With hybrid DFT (HSE06), we obtain for a (100)-oriented CaCl<sub>3</sub>Rb surface [I4/mcm] (11.0 Å thick film) an ionization potential (IP) of 7.94 eV.
With hybrid DFT (HSE06), we obtain for a (100)-oriented Al<sub>2</sub>GaPSb<sub>2</sub> surface [Imm2] (4.2 Å thick film) an ionization potential (IP) of 5.74 eV.